Computed values

When thortveitite-type Mg2As2O7 (+1.6% [100] uniaxial strain, lateral dimensions fixed) is calculated with PBEsol, the lowest optical phonon at the zone centre (negative if imaginary) is -82.63 cm⁻¹, the mean electronic relative permittivity is 3.248 and the long-wavelength refractive index (mean over directions) is 1.802.